| formula | space group | case | theory | remark | result |
|---|---|---|---|---|---|
| WGeSi | I4mm | neutral W vacancy, 27-atom cell | vdW-DF2 | - | D(E) averaged from about 0.4 eV below to about 0.4 eV above E_F 0.214 states/eV per atom |
| YTiGe | P4/nmm | (100) surface, 10.0 Å film | revPBE | - | E_vac − E_F 2.87 eV |
| CuPd2PAs | Pmm2 | - | r2SCAN+rVV10 | doubtful: it includes the strain energy of another functional's geometry | mixing enthalpy with respect to Pmm2 Cu3PAs and Pmm2 Pd3PAs 19.04 meV/atom |
| tetragonal SnGeO4(110) slab | I41md, tetragonal | 9.4 Å film | MACE-MPA-0+D3(BJ) (machine-learned potential) | - | E_surf 1.26 J m⁻² |